First-principles data

* amorphous InGaO_x (In/Ga = 3/1), In atom (with a share of the trapped electrons; neighbours O at 2.08, 2.12, 2.17, 2.26 and 2.28 Å; nearest metal In at 2.71 Å; 2.68 Å from the defect) at interstitial H (charge -1; as a hydroxyl; nearest metals In at 2.4 Å, Ga at 2.6 Å, In at 2.6 Å, In at 2.7 Å and In at 2.8 Å): LAK ΔSCF on r²SCAN geometries (remark: not checked against measurements; a learned potential made the glass; it may ionize in a larger cell; metals trap two of the electrons, and in HSE06 such forms are almost never as stable as charge +1; without the cell's charged background, about 0.2 eV higher per unit of positive charge) In 3d BE shift vs. mean In BE of the defect-free film -0.82 eV